Formula; Space group; Method; Computed smallest direct gap [eV]
Lu1 O7 Si2 Y1; C2; PBE0@PBE; 7.601